DFT results

At the r2SCAN level, In$_{4}$Zn$_{3}$CdGe$_{4}$N$_{12}$ in P1 shows a formation energy of -0.19 eV/atom.